DFT results

Ga_Al near the a-Al$_{2}$O$_{3}$/a-InGaZn$_{4}$O$_{7}$ interface, 0.9 Å deep in the a-Al$_{2}$O$_{3}$ layer measured from interface 1, bonded to 4 O
functional: HSE06
remark: one site in one model; shallow levels aren't counted
stable charge across the gap of amorphous InGaZn4O7: 0.00 e

near-interfacial V_O defect with one H atom added, a-HfO$_{2}$ on a-InGaZn$_{4}$O$_{7}$, 1.0 Å into the a-HfO$_{2}$ from interface 1
functional: HSE06
remark: one site in one model; shallow levels aren't counted; the passivant doesn't stay bonded at the defect; includes a wider rearrangement of the stack; its depth differs with its charge
stable charge across the gap of amorphous InGaZn4O7: 3 e